Simulation summary

Task: estimate the r²SCAN result for NaNi3O6 (space group P-31m).
Answer: volume per atom 11.6 Å3/atom